Compound	Case	Theory	Remark	Length of the shortest nitrogen–silicon bond [Å]	max. N-Si bond distance [Å]	Nitrogen–aluminum bond distance to the adsorbate [Å]
bare β-Si3N4 (0001) surface	surface N atom (bonded to 2 Si, and to Al of the adsorbate; 0.3 Å below the adsorbate-free surface's top heavy atom) beside intact adsorbed AlCl3, 0.67 nm⁻² coverage	r2SCAN+rVV10	the surface is metastable, as it has a lower form; at best metastable, as a reacted form is lower	1.69	1.72	1.79